DFT results

r²SCAN predicts that MgCdZn2Te4 [P3m1] has a hole conductivity effective mass (directional harmonic mean) of 0.334 mₑ.
GGA-PBEsol predicts that L10 CoPt [P4/mmm] (uniaxially strained by +2% along [001], zero transverse strain) has a lowest Γ-point phonon frequency excluding acoustic modes (imaginary reported as negative) of 151.1 cm-1.
PET-OMat-S (machine-learned potential) gives ScZrRuFe [F-43m] (-2.25% (001) biaxial strain) a lowest Γ-point phonon frequency excluding acoustic modes (imaginary reported as negative) of 173.1 cm-1.
Stillinger-Weber (force field) gives Zn6S5Te [P3m1] a V/N of 21.5 Å³/atom.
r²SCAN gives Mg2SbAsO6 [Cmcm] a formation enthalpy of -2.09 eV/atom.
optB88-vdW predicts that Ba3Cr2S6 [I4/mmm] has a density of states within about 0.4 eV of the Fermi energy of 0.320 states/eV per atom, a spin polarisation in the vicinity of the Fermi level of 80.80 % and a highest spin magnetic moment among all atomic sites of 2.807 μ_B.
MACE-MPA-0 (machine-learned potential) predicts that Nb2Ta [C2/m] ([100] axis strained uniaxially by +1.5%) has a lowest Γ-point phonon frequency excluding acoustic modes (imaginary reported as negative) of 136.3 cm-1.
r²SCAN predicts that BeZn2STe2 [Imm2] has a lattice parameter along the a axis of 4.027 Å, a lattice constant b of 4.060 Å, a c of 17.18 Å, a density ρ of 5.049 g cm⁻³, a mean nearest-neighbor separation of 2.428 Å and a mean separation ⟨d⟩ between tellurium and its 4 closest neighbors of 2.561 Å.
rVV10 gives 3R-WS2 [R3m] (+2.25% shear strain between [11-20] and [0001]) an E_strain of 0.424 meV atom⁻¹ and a shear stress of 0.324 GPa.
HSE gives CsKGe2F6 [Pm] a V/N of 21.9 Å³/atom.
GGA-PBEsol gives In2TaAsO8 [Cmmm] (constrained to the Ga2TaAsO8 lattice) a calculated Eg of 1.64 eV.
SevenNet-0 (machine-learned potential) predicts that In3GaP3As [Amm2] (+2% (001) biaxial strain) has an E_strain of 5.320 meV atom⁻¹ and an average of the two in-plane principal stresses (tension taken as positive) of 1.629 GPa.
r²SCAN gives LaCo2B2 [I4/mmm] (at a pressure of 6 GPa) a density of states within about 0.2 eV of the Fermi energy of 0.397 states/eV per atom, a ħω_p (directional average) of 3.964 eV, a Drude plasma frequency for light polarized in the basal plane of 3.641 eV, a free-carrier plasma energy in the c direction of 4.542 eV, a direction-averaged ρλ of 14.18 10⁻¹⁶ Ω m² and an ab-plane ρ × λ of 16.43 10⁻¹⁶ Ω m².
r²SCAN predicts that Rb2PtSe2 [Immm] (+2.4% (100) biaxial strain) has a lowest Γ-point phonon frequency excluding acoustic modes (imaginary reported as negative) of 48.12 cm-1, an average ε∞ of 5.231 and a long-wavelength refractive index n∞ averaged over polarisation directions of 2.287.
PET-OMAD-S+D3(BJ) (machine-learned potential) gives Ga2AlNP2 [P3m1] an elastic constant C44 of 43.15 GPa, a ν (Hill average) of 0.304, a calculated Vickers hardness (empirical relation) of 6.981 GPa, a polycrystalline longitudinal sound velocity of 6.373 km/s, a polycrystalline shear wave velocity of 3.382 km/s and a Debye characteristic temperature from elastic data of 441.1 K.
r2SCAN+rVV10 gives Ti2Ru4AgAl3 [P4mm] a density of states within about 0.2 eV of the Fermi energy of 0.381 states/eV per atom.
HSE gives V6PtZn [Pm-3] (remark: doubtful: it includes the strain energy of another functional's geometry) a formation enthalpy of -0.26 eV/atom.
HSEsol predicts that Ga5PSb4 [R3m] (constrained to the In5PSb4 lattice) has a calculated Eg of 0.00 eV.
PBEsol+DMFT predicts that CoFePt2 [I-4m2] (remark: not the ground state) has a largest local d moment surviving at long times in the paramagnet of 2.683 μ_B and a highest instantaneous on-site magnetic moment of the d electrons of 2.884 μ_B.
DD-r2SCANH gives CsKAgSb [P21/m] (-3.6% (001) biaxial strain) a calculated Eg of 1.91 eV.
HSE06+D3(BJ) gives SeO2 [C2/c] (remark: doubtful: it relaxed to a cell whose proportions differ from the given one's by over 8%; without LO-TO splitting) an ω_max(Γ) of 795 cm-1.
GGA-PBEsol gives NaYO2 [P63/mmc] (+2% uniaxial strain along [11-20], other dimensions held) (remark: without LO-TO splitting) an ω_max(Γ) of 508 cm-1.
PET-OMat-S (machine-learned potential) gives Y3Cu3SiGe2 [P-62m] an arithmetic mean of the Voigt and Reuss shear moduli of 52.10 GPa, a Hill-averaged Young's modulus of 131.4 GPa, an elastic constant C11 of 137.4 GPa, an elastic constant C12 of 62.08 GPa, an elastic constant C13 of 66.11 GPa and an elastic constant C33 of 167.7 GPa.
HSE predicts that GdLaO2 [C2/m] has a V/N of 15.9 Å³/atom.